First-principles data

crystal, space group, system, functional, result, observed
defect chalcopyrite ZnGa₂Se₄, -, using the r²SCAN-relaxed structure, DD-r2SCANH with spin-orbit coupling, calculated least direct gap 2.73 eV, "band gap 2.2 eV (defect chalcopyrite, 298 K, approximate)"
IrAs3, Im-3, -, vdW-DF2, formation energy -0.27 eV/atom, -